Calculated properties

- O dangling bond (backed by one Si) with added H near the interface of SiO2 on Si(001) under 1.5% biaxial tension, 5.4 Å into the a-SiO₂ from interface 1: HSE06 hybrid DFT (remark: one site in one model; shallow levels aren't counted; a lower structure may be missing) charge state stable for all Fermi levels in the Si band gap 0.00 e
- V_O near the interfaces of an Al₂O₃/SiO₂ bilayer on Si(001), interface no. 4, lower (001) face of Si/amorphous SiO₂, 2.6 Å from the interface into the SiO₂, site coordinated by 2 Si: r2SCAN meta-GGA (remark: one site in one model; shallow levels aren't counted) charge state stable for all Fermi levels in the Si band gap 0.00 e
- Al₂O₃/Si(001) interface with a nearby oxygen vacancy, 0.5 Å into amorphous Al₂O₃ from interface 2 = lower (001) Si face against Al₂O₃, 1 Al + 1 Si coordinated site: HISS (remark: one site in one model; shallow levels aren't counted) charge state stable for all Fermi levels in the Si band gap 0.00 e
- O interstitial near the Si(001) interface with Si₄O₅N₂, amorphous Si₄O₅N₂ layer, 0.1 Å away from interface 1, bonded to 2 silicon atom(s) when the charge is 0 and 2 when it is -2: TASK (remark: one site in one model; shallow levels aren't counted) charge state stable for all Fermi levels in the Si band gap 0.00 e
- Si on Hf's site near the interface of HfO2/SiO2 on Si(001), 0.1 Å into the amorphous SiO2 from interface 3, the second interface of SiO2 with HfO2, at a site bonded to 7 O: HSE06 hybrid DFT (remark: one site in one model; shallow levels aren't counted; includes a wider rearrangement of the stack) charge state stable for all Fermi levels in the Si band gap 0.00 e
- complex of hydrogen with silicon-site phosphorus close to where Si₃N₄ meets (001)-oriented Si, 1.2 Å from interface 1 on the Si side: TASK (remark: one site in one model; shallow levels aren't counted) charge state stable for all Fermi levels in the Si band gap 0.00 e
- an N vacancy near the interface of Si2N2O on Si(001), 1.4 Å into the amorphous Si2N2O from interface 1, at a site bonded to 3 Si: HSE06 hybrid DFT (remark: one site in one model; shallow levels aren't counted) charge state stable for all Fermi levels in the Si band gap 1 e
- interstitial oxygen near the interfaces of a ZrO₂/SiO₂ bilayer dielectric on Si(001), 0.2 Å into the amorphous SiO2 from interface 3, the second interface of SiO2 with ZrO2, bonded to 1 O + 2 Zr at charge 0, bonded to 2 Zr at charge -2: HISS (remark: one site in one model; shallow levels aren't counted; the defect moves or rebonds away from this site; its depth differs with its charge) charge state stable for all Fermi levels in the Si band gap -2 e
- Hf on Si's site near the interface of Hf0.5Zr0.5O2/SiO2 on Si(001), 1.5 Å into the amorphous SiO2 from interface 2, the first interface of SiO2 with Hf0.5Zr0.5O2, at a site bonded to 4 O: TASK (remark: one site in one model; shallow levels aren't counted) charge state stable for all Fermi levels in the Si band gap 0.00 e
- B_Si near the HfO₂/Si(001) interface, 8.6 Å inside the Si from interface 1, where its top (001) surface meets HfO₂: r2SCAN meta-GGA (remark: one site in one model; shallow levels aren't counted) charge state stable for all Fermi levels in the Si band gap -1 e